zinc germanium arsenide in No. 160 by r2SCAN+D3(BJ) → electronic DOS in a window of about ±0.2 eV centered on the Fermi energy 0.139 states/eV per atom